Simulation summary

## C₃Nb₂VW (R3m, #160), (112̄0) surface, d_slab = 6.1 Å
optB88-vdW results
electron work function: 4.00 eV

## CaPdCuGa (R3m), (11-20) surface, 12.8 Å film
PBEsol results
electron work function: 3.93 eV

## Mo₃V (Immm, #71), (0 1 0) surface, d_slab = 6.5 Å
r2SCAN results
electron work function: 4.76 eV

## AgAl₃Ge₂Sc₃ (P6̄2m, #189), (101̄0) surface, d_slab = 11.7 Å
HSE06 results
electron work function: 3.27 eV